Simulation summary

We ran DFT (PBEsol) on TiWRhGa (Imm2) and found that its D(E) averaged from about 0.4 eV below to about 0.4 eV above EF is 1.208 states/eV per atom and its Γ-point frequency of the computational cell's topmost phonon branch is 235.3 cm⁻¹. We ran DFT-LDA on ZrPtNiZn (Imm2, no. 44) and found that its D(E) averaged from about 0.4 eV below to about 0.4 eV above EF is 0.663 states/eV per atom.